DFT results

crystal & symmetry & method & density [g/cc] & energy relative to competing phases [meV atom⁻¹] & DOS at the Fermi level [per eV per atom] \\
\hline
BiSb$_{2}$Te$_{4}$ & R$\bar{3}$m, No. 166 & vdW-DF3-opt2 & 6.98 & 55 & 0.49 \\